First-principles data

## In2GaAlO6 (Cm), uniaxially strained by -3% along [010], zero transverse strain
PBEsol results
electron effective mass: 0.22 electron masses

## RbH8ScN4 (P4/n)
PBEsol results
electron effective mass: 0.46 electron masses

## Hf2TiSnO8 (Immm), +1.5% uniaxial strain along [010]
PBEsol results
electron effective mass: 0.71 electron masses

## In2GaAlS6 (Cm), (010) biaxial strain, ε = +2%
PBEsol results
electron effective mass: 0.49 electron masses

## Sc4InGaN6 (C2/m), -4.5% biaxial strain in the (001) plane
PBE results
remark: doubtful
electron effective mass: 0.45 electron masses

## Al6Sb5As (Pm)
r2SCAN results
electron effective mass: 0.19 electron masses

## Pb2SrTi3O9 (Amm2), at the lattice parameters of Ba2SrTi3O9
r2SCAN results
electron effective mass: 0.85 electron masses

## Li5AsO (F-43m)
r2SCAN results
electron effective mass: 0.17 electron masses